ε-TiH2 (space group I4/mmm); PBEsol (remark: doubtful); Fermi-surface average of v_F 2.403 10⁵ m/s